Simulation summary

- BaGaOSb in R3m: r2SCAN hole mass in the heaviest direction 6.66 mₑ, holes' distance to the next band at their edge 0.00 eV, electrons' least distance to the next band, among the states near their edge 2.33 eV, holes' least distance to the next band, among the states near their edge 0.00 eV, distance from the electrons' edge to the other spin's 0.00 eV, distance from the holes' edge to the other spin's 0.00 eV
- GaPSeS3 in P1: r2SCAN+rVV10 hole mass in the heaviest direction 1.46 mₑ, holes' distance to the next band at their edge 0.82 eV, electrons' least distance to the next band, among the states near their edge 0.74 eV, holes' least distance to the next band, among the states near their edge 0.63 eV, distance from the electrons' edge to the other spin's 0.00 eV, distance from the holes' edge to the other spin's 0.00 eV
- Ca2O4Pb in Pbam: r2SCAN hole mass in the heaviest direction 4.638 mₑ, holes' distance to the next band at their edge 0.34 eV
- CdCrS2 in I212121: r2SCAN hole mass in the heaviest direction 3.88 mₑ, holes' distance to the next band at their edge 0.16 eV, electrons' least distance to the next band, among the states near their edge 0.57 eV, holes' least distance to the next band, among the states near their edge 0.10 eV
- Br6Cs2HgMg in Fm-3m: r2SCAN+rVV10 hole mass in the heaviest direction 1.95 mₑ, holes' distance to the next band at their edge 0.00 eV, electrons' least distance to the next band, among the states near their edge 4.46 eV, holes' least distance to the next band, among the states near their edge 0.00 eV
- InBO3 in Pnnm: r2SCAN hole mass in the heaviest direction 4.49 mₑ, holes' distance to the next band at their edge 0.36 eV, electrons' least distance to the next band, among the states near their edge 1.35 eV, holes' least distance to the next band, among the states near their edge 0.14 eV, distance from the electrons' edge to the other spin's 0.00 eV, distance from the holes' edge to the other spin's 0.00 eV
- rutile GeO2 in P42/mnm: r2SCAN hole mass in the heaviest direction 1.885 mₑ, holes' distance to the next band at their edge 0.82 eV
- Hg2Se4Sn in I-4: r2SCAN+rVV10 hole mass in the heaviest direction 0.65 mₑ, holes' distance to the next band at their edge 0.00 eV, electrons' least distance to the next band, among the states near their edge 1.83 eV, holes' least distance to the next band, among the states near their edge 0.00 eV, distance from the electrons' edge to the other spin's 0.00 eV, distance from the holes' edge to the other spin's 0.00 eV
- CaCsI3 in Cmcm: r2SCAN+rVV10 hole mass in the heaviest direction 4.35 mₑ, holes' distance to the next band at their edge 0.16 eV, electrons' least distance to the next band, among the states near their edge 0.12 eV, holes' least distance to the next band, among the states near their edge 0.07 eV, distance from the electrons' edge to the other spin's 0.00 eV, distance from the holes' edge to the other spin's 0.00 eV
- chalcopyrite AgGaSe2 in I-42d: r2SCAN+rVV10 hole mass in the heaviest direction 0.84 mₑ, holes' distance to the next band at their edge 0.27 eV, electrons' least distance to the next band, among the states near their edge 1.76 eV, holes' least distance to the next band, among the states near their edge 0.20 eV
- GaPS4Zn4 in I-4: r2SCAN hole mass in the heaviest direction 0.92 mₑ, holes' distance to the next band at their edge 0.00 eV, least vertical distance from the electrons' band to the next, near its edge 2.22 eV, holes' least distance to the next band, among the states near their edge 0.00 eV
- Li2BiO2(OH) in P21/m: r2SCAN+D4 (remark: or more) hole mass in the heaviest direction 50 mₑ
- K2Pd3Te4 in Fmmm: r2SCAN+rVV10 hole mass in the heaviest direction 0.91 mₑ, holes' distance to the next band at their edge 0.85 eV, electrons' least distance to the next band, among the states near their edge 1.05 eV, holes' least distance to the next band, among the states near their edge 0.65 eV, mean mass of the heavier carrier 0.64 mₑ
- CaY2H4O2 in Imm2: r2SCAN hole mass in the heaviest direction 1.07 mₑ, density-of-states mass of the holes 0.81 mₑ, holes' distance to the next band at their edge 1.67 eV, holes' least distance to the next band, among the states near their edge 1.47 eV
- AgGaHgSe3 in C2: r2SCAN+rVV10 hole mass in the heaviest direction 1.63 mₑ, holes' distance to the next band at their edge 0.32 eV, electrons' least distance to the next band, among the states near their edge 1.05 eV, holes' least distance to the next band, among the states near their edge 0.17 eV
- SrInGaP2 in P63mc: r2SCAN hole mass in the heaviest direction 0.56 mₑ, holes' distance to the next band at their edge 1.17 eV, electrons' least distance to the next band, among the states near their edge 0.25 eV, holes' least distance to the next band, among the states near their edge 1.05 eV
- Ba2O6PoTh in R-3: r2SCAN hole mass in the heaviest direction 0.66 mₑ, holes' distance to the next band at their edge 1.64 eV, electrons' least distance to the next band, among the states near their edge 0.26 eV, holes' least distance to the next band, among the states near their edge 1.53 eV, distance from the electrons' edge to the other spin's 0.00 eV, distance from the holes' edge to the other spin's 0.00 eV
- BiCl in C2/m: r2SCAN+rVV10 hole mass in the heaviest direction 1.03 mₑ, holes' distance to the next band at their edge 0.27 eV, electrons' least distance to the next band, among the states near their edge 0.25 eV, holes' least distance to the next band, among the states near their edge 0.17 eV, mean mass of the heavier carrier 0.44 mₑ
- CaHI in P4/nmm: r2SCAN hole mass in the heaviest direction 2.16 mₑ, holes' distance to the next band at their edge 0.44 eV, electrons' least distance to the next band, among the states near their edge 0.00 eV, holes' least distance to the next band, among the states near their edge 0.33 eV, mean hole mass within the layers in r2SCAN 2.16 mₑ
- Cu4Te4Ti in P-43m: r2SCAN+rVV10 hole mass in the heaviest direction 0.81 mₑ, holes' distance to the next band at their edge 0.00 eV, electrons' least distance to the next band, among the states near their edge 0.02 eV, holes' least distance to the next band, among the states near their edge 0.00 eV, complexity factor of the electrons 8.6
- AsHSi in P21/m: r2SCAN+rVV10 hole mass in the heaviest direction 5.31 mₑ, density-of-states mass of the holes 0.90 mₑ, holes' distance to the next band at their edge 0.49 eV, holes' least distance to the next band, among the states near their edge 0.39 eV
- In2AsSeBr in Pmn21: a calculation of effective masses (r2SCAN on HSE06's structure, without spin-orbit coupling) (remark: or more) hole mass in the heaviest direction 50 mₑ
- ThGeO4 in I41/a: r2SCAN hole mass in the heaviest direction 4.68 mₑ, holes' distance to the next band at their edge 0.00 eV, electrons' least distance to the next band, among the states near their edge 0.75 eV, holes' least distance to the next band, among the states near their edge 0.00 eV
- HfN2Zn in P3m1: r2SCAN hole mass in the heaviest direction 1.61 mₑ, density-of-states mass of the holes 1.19 mₑ, holes' distance to the next band at their edge 0.00 eV, holes' least distance to the next band, among the states near their edge 0.00 eV, limited density-of-states mass of the electrons 5.72 mₑ